Calculated properties

r²SCAN run on gallium zinc oxide (amorphous, 1 Ga per 5 Zn), Ga atom (bonded to 4 O; 3.10 Å from the defect) at interstitial H (charge +1; as a hydroxyl; nearest metals Zn at 2.4 Å, Zn at 2.6 Å, Zn at 3.1 Å, Ga at 3.1 Å and Zn at 3.1 Å) (remark: such values missed their lab check; a learned potential made the glass) finished: NQCC C_Q for Ga-71 = 16.7 MHz, electric field gradient asymmetry parameter = 0.46
LDA on r2SCAN+rVV10 geometries run on slab of hexagonal wurtzite Al0.67Sc0.33N(0001) in contact on both sides with the (0001) surface of short-circuited ruthenium electrodes, 8 cation planes thick, ordered alloy with zigzag chains of the rarer cation, hcp Ru strained to fit the film, abrupt single-domain model, with 2/3 N added for each outermost cation at its top interface (remark: not checked against measurements; such voltages were far off in lab checks, mostly with the wrong sign) finished: internal bias voltage at zero displacement field (top minus bottom electron barrier height) = 0.69 V
harmonic transition-state theory on r2SCAN+rVV10//rev-vdW-DF2 run on reaction HCl* + O* → OH* + Cl* on Mo/N-terminated β-Mo2N(001) (remark: the same calculation in rev-vdW-DF2 missed its lab check on barriers; no saddle, as the path falls straight to the products) finished: log10 of the forward rate constant in site⁻¹ s⁻¹ at 200 °C and unit coverages = 11.1, log10 of the forward rate constant in site⁻¹ s⁻¹ at 300 °C and unit coverages = 11.2, log10 of the forward rate constant in site⁻¹ s⁻¹ at 400 °C and unit coverages = 11.2, base-10 logarithm of the per-site reverse rate constant in s⁻¹ at 300 °C and unit coverages = -2.4
r2SCAN+rVV10 run on isolated Ti(ads) on biaxially strained W(110) (ε = −3%, compressive) finished: nearest W neighbor distance in the transition-state geometry of the most favorable hop = 2.52 Å, adatom height at the transition state of the easiest hop, relative to the clean surface's outermost atom = 2.08 Å, QTAIM (Bader) charge at the saddle point of the lowest-barrier hop = 0.87 e, absolute Hirshfeld spin moment of the adatom at the saddle point of the easiest hop = 1.32 μB
PBEsol ΔSCF on HSE06+D3(BJ) geometries run on amorphous HfO2 film on a monolayer of MoS2, O atom (bonded to 3 Hf at 2.02 to 2.07 Å; 5.0 Å from the defect's centre; 4.8 Å into the amorphous HfO2 from the other interface) at an O vacancy (charge 0; 4.2 Å into the amorphous HfO2 from the interface) in a stack (remark: atoms' shifts narrowly missed their lab check; one small model of the interface) finished: EB(O 1s, with defect) − EB(O 1s, same atom without defect) = 0.02 eV, initial-state O 1s binding energy shift relative to the same atom in the defect-free structure = 0.04 eV, final-state contribution to the O 1s core-level shift relative to the same atom without the defect = -0.02 eV
r²SCAN run on gallium zinc oxide (amorphous, 5 Ga per 1 Zn), O atom (bonded to 3 Ga and 1 Zn; 3.34 Å from the defect) at an O vacancy holding two H (charge 0; as two H on metals; the missing O was bonded to 3 Ga; nearest metals Ga at 1.7 Å, Ga at 1.9 Å, Ga at 2.1 Å, Zn at 2.9 Å and Ga at 3.0 Å) (remark: such values missed their lab check; a learned potential made the glass) finished: ¹⁷O quadrupole coupling C_Q (eQV_zz/h) = 2.97 MHz, electric field gradient asymmetry parameter = 0.31
rev-vdW-DF2 run on the reaction Ta(CH3)(NH)Cl* → Ta(NH)Cl* + CH3* on N-terminated ε-TaN(10-11) finished: TS Ta···C distance (bond cleavage) = 3.05 Å, imaginary frequency of the transition state (magnitude, rigid slab) = 170 cm^-1, Q_ads^TS (Bader, net) = -0.74 e, zero-point vibrational energy correction to the forward reaction barrier = -0.01 eV
r2SCAN+rVV10 run on XeF2 on unpassivated, bare Pd(111), undissociated, 0.95 molecules/nm² (remark: at best metastable, as a reacted form is lower in r2SCAN+rVV10) finished: shortest bond from adsorbate F to surface Pd = 2.14 Å, largest change in Xe-F bond length on adsorption = 0.211 Å
HSE06 (partly with r2SCAN force constants) + T-matrix run on c-indium(III) oxide, point defect B_In, boron shifted to an interstitial-like position next to the vacated C2 indium site, uncharged defect (remark: not checked against measurements) finished: lowest resonant phonon-scattering frequency, sharp or broad, from the scattering phase shifts = 2.1 THz
r2SCAN+rVV10 run on one carbon atom on suspended monolayer 1H-WSe2 with a single top-side selenium vacancy (remark: r2SCAN+rVV10 missed the one such barrier measured; bonds of the sheet break open; only between two bound sites, not for getting free) finished: barrier for passage through the layer for an atom arriving from above, measured from where it lands = 5.09 eV, ΔE‡ for passage from below, landing-site reference = 0.77 eV
LDA + Landauer transport run on Mn replacing Ti at the (113) twin boundary of C54-type TiSi2, coverage of 2.79 solute atoms per nm², with c the longest axis and a the shortest (remark: the same calculation in r2SCAN missed its lab check on pure metals' clean boundaries; what a magnetic solute adds depends strongly on the functional; the functionals differ on the solute's moment; may not be converged; its magnetic state is unsure) finished: RA_↑ = 4.25 fΩ m², AR_↓ = 4.25 fΩ m²
GGA-PBEsol run on cobalt (Co) (Fm-3m, #225), In solute atom at the (111) surface, unreconstructed stepped (332) surface, 11.3 Å wide terraces, close-packed B steps with triangular microfacets, one first-layer Co at the step bottom replaced by In every 7.3 Å along the step finished: height relative to the unrelaxed step edge = -1.71 Å, lateral offset from the unrelaxed step edge toward the lower terrace = 0.87 Å, minimum In-Co distance = 2.51 Å